Simulation summary

| compound | symmetry | system | theory | remark | result |
|---|---|---|---|---|---|
| Sc8Te3S | I4mm | - | DFT-PBEsol | - | density of states within about 0.4 eV of the Fermi level 0.955 states/eV per atom |
| SiS2 | P2_1/c | Bi(S) defect (site 2 of 2), substitution level 1/24 | r²SCAN+D3(BJ) | - | computed widest gap near the Fermi level 1.097 eV; computed gap between filled and empty levels 1.097 eV |
| MgGeO3 ilmenite | - | Ru(Mg) defect, substitution level 1/8 | MS0 | - | computed gap between filled and empty levels 1.741 eV |
| MgHgI2 | R-3m | (11-20) surface, 8.2 Å film | SevenNet-l3i5 (machine-learned potential) | doubtful: the cells may differ in a second way, such as a distortion that only some of them made, so their differences needn't come from the stated change | surface energy 0.04 J/m² |
| Ir2CoNiAl4 | P4/mmm | neutral O interstitial, 32-atom cell | DFT-PBEsol | - | density of states within about 0.4 eV of the Fermi level 0.372 states/eV per atom; spin polarisation near the Fermi level 5.97 %; net spin moment of the cell 1.571 μB; largest spin moment on one atom 0.424 μB |
| Mo4BSi | P4/mcc | (101) surface, 5.5 Å film | DFT (r2SCAN) | - | surface energy 2.67 J/m² |
| YZr2Pd9 | P4/mmm | v(Pd)^{×} defect (site 2 of 4), 24-atom simulation cell | MS-PBEl | - | density of states within about 0.4 eV of the Fermi level 0.155 states/eV per atom |
| HfTi2Ni2Si3 | Pm | v(Ni)^{×} defect (3-fold site), 32-atom cell, μi = μi(pure element) | BEEF-vdW | doubtful: it includes the strain energy of another functional's geometry | formation energy 0.88 eV |
| InVO4-V | - | Ni(In) defect, substitution level 1/4 | hybrid DFT (HSE06) | doubtful: it includes the strain energy of another functional's geometry | substitution energy 2.60 eV |
| GeSiC | Cm | P(C) defect (site 1 of 2), substitution level 1/12 | DFT (r2SCAN) | - | substitution energy -0.20 eV |
| Cr2MoVN4 (11-20) surface | P-6m2 | t_film = 5.5 Å | DFT (r2SCAN) | - | work function 4.18 eV |
| Sc2Ir5P2 | P4/mmm | Ag(Ir) defect (14-fold site), substitution level 1/20 | DFT (r2SCAN) | - | lattice constant a 4.024 Å; lattice constant c 8.416 Å; mean distance from the doped site to its 14 nearest neighbours 2.907 Å; change in volume per atom 0.708 % |